Compound & Symmetry & Theory & Remark & Formation energy [eV per atom] \\
\hline
Cu2CdSnSeSTe2 & Cm & rSCAN & doubtful: it includes the strain energy of another functional's geometry & -0.35 \\
BrKO₆Pd & P312 & SevenNet-0+D3(BJ) (machine-learned potential) & - & -0.33 \\
InGa3P2As2 & Pm & PET-OMat-S (machine-learned potential) & - & -0.30 \\
Y2Zn6Sn & P-3m1 & PET-MAD-S 1.6 (machine-learned potential) & - & -0.40 \\
AlLaPdZn₂ & Imm2 & HSE06 hybrid DFT & - & -0.62 \\
NbSn3S8 & P-3m1 & MACE-MPA-0 (machine-learned potential) & doubtful: it includes the strain energy of another functional's geometry & -0.50 \\
GeSi₂Sn & Cm & HSE06 hybrid DFT & - & 0.10 \\
Hg3Sb2AsP3 & Cm & HSE06+D3(BJ) & doubtful: it includes the strain energy of another functional's geometry & 0.18 \\